Calculated properties

potassium monouranate (#139), (001) slab, 6.6 Å thick by r2SCAN+D3(BJ)-ATM => surface energy per unit area 0.32 J/m2
RuNi5Al6 (Cmmm), (010) surface, 6.1 Å film by PBEsol => surface energy per unit area 1.86 J/m2
NbMo₄ (#87), (100) slab, 10.6 Å thick by HSE06 (remark: doubtful: it includes the strain energy of another functional's geometry) => surface energy per unit area 3.46 J/m2
CsScGeBr₆ (#149), (11-20) slab, 10.5 Å thick by r²SCAN => surface energy per unit area 0.14 J/m2